With HSE06-D3(BJ)//r2SCAN+rVV10, we obtain for the reaction Ru(EtCp)* + H2 → RuH* + EtCpH on methylated amorphous SiO2 (a model of SiOCH), with 2.8 Si-CH3 and 1.4 OH per nm², carrying the product of O-H* + Ru(EtCp)2 → O-Ru(EtCp)* + EtCpH (1.45 nm² supercell) (remark: not checked against measurements; a lower path may exist; a spin crossing wasn't calculated; one patch of a glass that a learned potential made; the precursor's own reaction is doubtful; the slab may have a lower form) an activation energy from the adsorbed state of 1.90 eV and an ETS relative to the separated reactants of 1.37 eV.